OFR2 predicts that Ta2NbRu (space group No. 123) (biaxially strained by -1.5% in the (100) plane) has a density of electronic states g(E) within roughly 0.2 eV on either side of the Fermi level of 0.503 states/eV per atom, a Fermi velocity averaged over the Fermi surface of 5.510 10⁵ m/s, an elastic strain energy of 8.647 meV atom⁻¹ and a mean in-plane normal stress in the tension-positive convention of -5.408 GPa. DFT-LDA gives TiFeNiAl (space group F-43m) (+3% biaxial strain in the (001) plane) a density of electronic states g(E) within roughly 0.2 eV on either side of the Fermi level of 0.717 states/eV per atom, a Fermi velocity averaged over the Fermi surface of 2.976 10⁵ m/s, a largest single-site spin moment (m_max) of 0.000 Bohr magnetons, an elastic strain energy of 13.71 meV atom⁻¹ and a mean in-plane normal stress in the tension-positive convention of 7.229 GPa. HSE06 hybrid DFT predicts that Hf3AgGa2 (space group No. 123) has a density of electronic states g(E) within roughly 0.2 eV on either side of the Fermi level of 0.561 states/eV per atom. HISS gives Ti4MoPd3 (space group No. 123) a density of electronic states g(E) within roughly 0.2 eV on either side of the Fermi level of 0.727 states/eV per atom. DFT (PBEsol) gives AgGaO2 (space group No. 122) (ε_[110] = -1.2%, uniaxial) a density of electronic states g(E) within roughly 0.2 eV on either side of the Fermi level of 0.265 states/eV per atom, an elastic strain energy of 0.475 meV atom⁻¹ and a uniaxial stress (tension positive) of -0.946 GPa. r2SCAN meta-GGA gives LaSc3S4 (space group No. 221) (biaxially strained by +0.75% in the (001) plane) a density of electronic states g(E) within roughly 0.2 eV on either side of the Fermi level of 0.588 states/eV per atom, an elastic strain energy of 1.757 meV atom⁻¹ and a mean in-plane normal stress in the tension-positive convention of 1.770 GPa. HISS predicts that ordered ZrIn0.5Al0.5 (space group No. 123) ((100) biaxial strain, ε∥ = +1%, ε⊥ = 0) has a density of electronic states g(E) within roughly 0.2 eV on either side of the Fermi level of 0.473 states/eV per atom, a Fermi velocity averaged over the Fermi surface of 5.568 10⁵ m/s, an elastic strain energy of 3.451 meV atom⁻¹ and a mean in-plane normal stress in the tension-positive convention of 2.620 GPa. PBEsol+SOC gives Ir7Ga (space group No. 225) a density of electronic states g(E) within roughly 0.2 eV on either side of the Fermi level of 0.867 states/eV per atom.